Calculated properties

Calculations on K2AcReN4 (I-4, no. 82) with r2SCAN yield a mean Bader charge on potassium atoms of 0.82 e, a mean Bader charge on actinium atoms of 2.09 e, a mean Bader charge on rhenium atoms of 2.26 e and a mean Bader charge on nitrogen atoms of -1.49 e.
Calculations on CaInAlS4 (Cmcm, no. 63) with r2SCAN yield a mean Bader charge on calcium atoms of 1.55 e, a mean Bader charge on indium atoms of 1.39 e, a mean Bader charge on aluminum atoms of 2.35 e and a mean Bader charge on sulfur atoms of -1.32 e.
Calculations on Rb3Ag2CeCl9 (P-3m1, no. 164) with r2SCAN+rVV10 yield a mean Bader charge on rubidium atoms of 0.89 e, a mean Bader charge on silver atoms of 0.67 e, a mean Bader charge on cerium atoms of 2.15 e and a mean Bader charge on chlorine atoms of -0.69 e.
Calculations on LaNi4Al (P-6m2, no. 187) with r2SCAN yield a mean Bader charge on lanthanum atoms of 1.39 e, a mean Bader charge on nickel atoms of -0.71 e and a mean Bader charge on aluminum atoms of 1.45 e.
With r2SCAN, we obtain for CrMnCoSi (F-43m, no. 216) a mean Bader charge on chromium atoms of 0.67 e, a mean Bader charge on manganese atoms of -0.10 e, a mean Bader charge on cobalt atoms of -0.38 e and a mean Bader charge on silicon atoms of -0.19 e.
Calculations on Y6BiSb2Se3 (C2/m, no. 12) with r2SCAN+rVV10 yield a mean Bader charge on yttrium atoms of 1.71 e, a mean Bader charge on bismuth atoms of -1.72 e, a mean Bader charge on antimony atoms of -1.84 e and a mean Bader charge on selenium atoms of -1.62 e.
Calculations on KAu(IO3)4 (C2, no. 5) with r2SCAN yield a mean Bader charge on potassium atoms of 0.90 e, a mean Bader charge on gold atoms of 1.27 e, a mean Bader charge on iodine atoms of 2.68 e and a mean Bader charge on oxygen atoms of -1.07 e.
With r2SCAN+rVV10, we obtain for SrMnSb2 (P4/nmm, no. 129) a mean Bader charge on strontium atoms of 1.40 e, a mean Bader charge on manganese atoms of 0.62 e and a mean Bader charge on antimony atoms of -1.01 e.
Calculations on Ba2CuAuP2 (P-6m2, no. 187) with r2SCAN+rVV10 yield a mean Bader charge on barium atoms of 1.32 e, a mean Bader charge on copper atoms of -0.01 e, a mean Bader charge on gold atoms of -0.56 e and a mean Bader charge on phosphorus atoms of -1.04 e.
With r2SCAN+rVV10, we obtain for Pr5Bi3 (P6_3/mcm, no. 193) a mean Bader charge on praseodymium atoms of 1.02 e and a mean Bader charge on bismuth atoms of -1.70 e.
With r2SCAN, we obtain for VRh2Cu (P4/mmm, no. 123) a mean Bader charge on vanadium atoms of 1.26 e, a mean Bader charge on rhodium atoms of -0.63 e and a mean Bader charge on copper atoms of 0.00 e.
Calculations on La2MnIr2 (Immm, no. 71) with r2SCAN yield a mean Bader charge on lanthanum atoms of 1.38 e, a mean Bader charge on manganese atoms of 0.41 e and a mean Bader charge on iridium atoms of -1.58 e.
Calculations on GeSb2Se4 (R-3m) with r2SCAN+rVV10 yield a mean Bader charge on germanium atoms of 0.72 e, a mean Bader charge on antimony atoms of 0.97 e and a mean Bader charge on selenium atoms of -0.67 e.
With r2SCAN+rVV10, we obtain for LiGeBr3 (R3c, no. 161) a mean Bader charge on lithium atoms of 0.91 e, a mean Bader charge on germanium atoms of 1.00 e and a mean Bader charge on bromine atoms of -0.64 e.
With r2SCAN, we obtain for Ba7PdAg4 (Cm, no. 8) a mean Bader charge on barium atoms of 1.06 e, a mean Bader charge on palladium atoms of -1.63 e and a mean Bader charge on silver atoms of -1.44 e.
Calculations on Pd13As2 (P-1, no. 2) with r2SCAN yield a mean Bader charge on palladium atoms of -0.05 e and a mean Bader charge on arsenic atoms of 0.33 e.
Calculations on RhPtP (Pcca) with r2SCAN yield a mean Bader charge on rhodium atoms of -0.01 e, a mean Bader charge on platinum atoms of -0.18 e and a mean Bader charge on phosphorus atoms of 0.20 e.
Calculations on CaAu2Ge2 (I4/mmm, no. 139) with r2SCAN yield a mean Bader charge on calcium atoms of 1.46 e, a mean Bader charge on gold atoms of -0.70 e and a mean Bader charge on germanium atoms of -0.03 e.
Calculations on Sr4SnN4 (P-1, no. 2) with r2SCAN yield a mean Bader charge on strontium atoms of 1.43 e, a mean Bader charge on tin atoms of 1.66 e and a mean Bader charge on nitrogen atoms of -1.84 e.
With r2SCAN, we obtain for AgCd2TeO6 (P1, no. 1) a mean Bader charge on silver atoms of 1.05 e, a mean Bader charge on cadmium atoms of 1.35 e, a mean Bader charge on tellurium atoms of 3.36 e and a mean Bader charge on oxygen atoms of -1.19 e.
Calculations on BiRhS (P2_13, no. 198) with r2SCAN yield a mean Bader charge on bismuth atoms of 0.72 e, a mean Bader charge on rhodium atoms of -0.04 e and a mean Bader charge on sulfur atoms of -0.68 e.
Calculations on TaCoRuIn (F-43m) with r2SCAN yield a mean Bader charge on tantalum atoms of 1.18 e, a mean Bader charge on cobalt atoms of -0.33 e, a mean Bader charge on ruthenium atoms of -1.17 e and a mean Bader charge on indium atoms of 0.32 e.
With r2SCAN+rVV10, we obtain for Ti2AsSe6 (C2/m, no. 12) a mean Bader charge on titanium atoms of 1.71 e, a mean Bader charge on arsenic atoms of 0.67 e and a mean Bader charge on selenium atoms of -0.68 e.
Calculations on KCN (Cc, no. 9) with r2SCAN yield a mean Bader charge on potassium atoms of 0.87 e, a mean Bader charge on carbon atoms of 0.69 e and a mean Bader charge on nitrogen atoms of -1.57 e.
Calculations on YSc3Cu4 (P4/mmm, no. 123) with r2SCAN yield a mean Bader charge on yttrium atoms of 1.51 e, a mean Bader charge on scandium atoms of 1.48 e and a mean Bader charge on copper atoms of -1.49 e.
Calculations on SrGa2S4 (Fddd, no. 70) with r2SCAN yield a mean Bader charge on strontium atoms of 1.59 e, a mean Bader charge on gallium atoms of 1.32 e and a mean Bader charge on sulfur atoms of -1.06 e.
With r2SCAN, we obtain for CaIr2Zn9 (I41/amd) a mean Bader charge on calcium atoms of 1.43 e, a mean Bader charge on iridium atoms of -1.25 e and a mean Bader charge on zinc atoms of 0.12 e.
With r2SCAN+rVV10, we obtain for Pu2H2Br3Cl (P3m1) a mean Bader charge on plutonium atoms of 1.85 e, a mean Bader charge on hydrogen atoms of -0.57 e, a mean Bader charge on bromine atoms of -0.63 e and a mean Bader charge on chlorine atoms of -0.69 e.
With r2SCAN, we obtain for ScZrFeIr (F-43m, no. 216) a mean Bader charge on scandium atoms of 1.53 e, a mean Bader charge on zirconium atoms of 1.51 e, a mean Bader charge on iron atoms of -0.74 e and a mean Bader charge on iridium atoms of -2.30 e.
Calculations on Ca2Ni3RhP4 (P-4m2, no. 115) with r2SCAN yield a mean Bader charge on calcium atoms of 1.39 e, a mean Bader charge on nickel atoms of -0.02 e, a mean Bader charge on rhodium atoms of -0.34 e and a mean Bader charge on phosphorus atoms of -0.60 e.
With r2SCAN+U, we obtain for Ni2PdO4 (Cmmm, no. 65) a mean Bader charge on nickel atoms of 1.33 e, a mean Bader charge on palladium atoms of 1.44 e and a mean Bader charge on oxygen atoms of -1.03 e.
Calculations on Ti2VO4 (Fdd2, no. 43) with r2SCAN+U yield a mean Bader charge on titanium atoms of 2.00 e, a mean Bader charge on vanadium atoms of 1.52 e and a mean Bader charge on oxygen atoms of -1.38 e.